Simulation summary

1. isolated neutral Pd–Ir diatomic system, spin-polarized (unrestricted), lowest state found: scalar-relativistic r2SCAN ⟨S²⟩ at 1.5 Å 3.77, ⟨S²⟩ at 1.6 Å 3.77, ⟨S²⟩ at 1.8 Å 3.77, ⟨S²⟩ at 2 Å 3.78, ⟨S²⟩ at 2.2 Å 3.81
2. an isolated pair of neutral Ca and Cd atoms, lowest electronic state found, spin-unrestricted: scalar-relativistic r2SCAN ⟨S²⟩ at 0.25 Å 0.00, ⟨S²⟩ at 0.3 Å 0.00, ⟨S²⟩ at 0.35 Å 0.00, ⟨S²⟩ at 0.4 Å 0.00, ⟨S²⟩ at 0.45 Å 0.00, ⟨S²⟩ at 0.5 Å 6.01
3. isolated neutral C–Ni diatomic system, spin-polarized (unrestricted), lowest state found: scalar-relativistic r2SCAN ⟨S²⟩ at 1.4 Å 0.00
4. isolated neutral C–Au diatomic system, spin-polarized (unrestricted), lowest state found: scalar-relativistic r2SCAN ⟨S²⟩ at 0.5 Å 3.76, ⟨S²⟩ at 0.6 Å 3.76, ⟨S²⟩ at 0.7 Å 0.76, ⟨S²⟩ at 0.8 Å 0.76, ⟨S²⟩ at 0.9 Å 0.75, ⟨S²⟩ at 1 Å 0.75
5. isolated neutral Be–V diatomic system, spin-polarized (unrestricted), lowest state found: scalar-relativistic r2SCAN ⟨S²⟩ at 0.7 Å 0.76, ⟨S²⟩ at 0.8 Å 0.76, ⟨S²⟩ at 0.9 Å 0.76, ⟨S²⟩ at 1 Å 0.78, ⟨S²⟩ at 1.1 Å 0.80, ⟨S²⟩ at 1.2 Å 0.83
6. an isolated pair of neutral He and Pb atoms, lowest electronic state found, spin-unrestricted: scalar-relativistic r2SCAN ⟨S²⟩ at 0.35 Å 2.01, ⟨S²⟩ at 0.4 Å 2.01, ⟨S²⟩ at 0.45 Å 2.01, ⟨S²⟩ at 0.5 Å 2.01, ⟨S²⟩ at 0.6 Å 2.01, ⟨S²⟩ at 0.7 Å 2.01
7. isolated neutral Mn–Pd diatomic system, spin-polarized (unrestricted), lowest state found: scalar-relativistic r2SCAN ⟨S²⟩ at 0.25 Å 3.76, ⟨S²⟩ at 0.3 Å 0.75, ⟨S²⟩ at 0.35 Å 3.75, ⟨S²⟩ at 0.4 Å 3.75, ⟨S²⟩ at 0.45 Å 3.76, ⟨S²⟩ at 0.5 Å 3.76
8. isolated neutral Li–Ru diatomic system, spin-polarized (unrestricted), lowest state found: scalar-relativistic r2SCAN ⟨S²⟩ at 0.1 Å 0.75, ⟨S²⟩ at 0.125 Å 0.75, ⟨S²⟩ at 0.15 Å 0.75, ⟨S²⟩ at 0.2 Å 0.75, ⟨S²⟩ at 0.25 Å 0.75, ⟨S²⟩ at 0.3 Å 0.75
9. isolated neutral Fe–Pd diatomic system, spin-polarized (unrestricted), lowest state found: scalar-relativistic r2SCAN ⟨S²⟩ at 0.3 Å 2.00, ⟨S²⟩ at 0.35 Å 2.01, ⟨S²⟩ at 0.4 Å 2.01, ⟨S²⟩ at 0.45 Å 2.01, ⟨S²⟩ at 0.5 Å 2.01, ⟨S²⟩ at 0.6 Å 2.06
10. an isolated pair of neutral B and Re atoms, lowest electronic state found, spin-unrestricted: scalar-relativistic r2SCAN ⟨S²⟩ at 1.1 Å 2.35, ⟨S²⟩ at 1.2 Å 2.28, ⟨S²⟩ at 1.3 Å 2.40, ⟨S²⟩ at 1.4 Å 2.59, ⟨S²⟩ at 1.5 Å 2.76, ⟨S²⟩ at 1.6 Å 2.90
11. isolated neutral B–Cs diatomic system, spin-polarized (unrestricted), lowest state found: scalar-relativistic r2SCAN ⟨S²⟩ at 0.2 Å 0.00, ⟨S²⟩ at 0.25 Å 0.00, ⟨S²⟩ at 0.3 Å 0.00, ⟨S²⟩ at 0.35 Å 2.00, ⟨S²⟩ at 0.4 Å 2.01, ⟨S²⟩ at 0.5 Å 2.30
12. isolated neutral Cl–Fe diatomic system, spin-polarized (unrestricted), lowest state found: scalar-relativistic r2SCAN ⟨S²⟩ at 1.1 Å 3.76, ⟨S²⟩ at 1.2 Å 3.76, ⟨S²⟩ at 1.3 Å 3.77, ⟨S²⟩ at 1.4 Å 3.77, ⟨S²⟩ at 1.5 Å 3.76, ⟨S²⟩ at 1.6 Å 3.77